Crystal; Space group; System; Method; Remark; Result
LiNbO2; P63/mmc; P substituting for O, 1 in 16; WC; doubtful: it includes the strain energy of another functional's geometry; substitutional energy 6.04 eV
BC8 germanium; -; neutral Cᵢ, periodic cell with 32 atoms; PBEsol; -; maximum change in position of a host atom 0.748 Å